Compound & Symmetry & Case & Method & Remark & E$_f$ [eV atom⁻¹] \\
\hline
S$_2$Se$_4$Sn$_2$Ti & C2/m, no. 12 & 2D form, number of layers: 1 & r²SCAN+SOC & doubtful: it includes the strain energy of another functional's geometry & -0.68 \\
Ag$_4$S$_6$SeTe & P1, no. 1 & - & DFT (PBEsol) & - & -0.01 \\
GeSeTe$_3$Zr & Cmc2$_1$, no. 36 & - & rVV10 & - & -0.56 \\
B$_3$CCr$_8$ & P422, no. 89 & - & SevenNet-l3i5 (machine-learned potential) & - & -0.35 \\
ScAgTe2 & P-421m & - & r²SCAN+SOC & doubtful: it includes the strain energy of another functional's geometry & -0.92 \\
CoMg$_4$NiSc$_4$ & Cmmm, no. 65 & - & DFT (PBEsol) & - & -0.21 \\
Y5PdAl4 & P4/mmm & - & r²SCAN+SOC & doubtful: it includes the strain energy of another functional's geometry & -0.55 \\
LaZnPS & R-3m & - & HSE06 hybrid DFT & - & -1.35 \\